formula & symmetry & functional & theoretical density [g/cm³] & average nearest-neighbour interatomic distance [Å] & a [Å] & length of lattice vector c [Å] & mean distance between the cesium site and the 4 closest atoms [Å] \\
\hline
NaCsTe & P4/nmm, No. 129 & DFT-PBE & 3.420 & 3.237 & 5.449 & 9.273 & 3.734 \\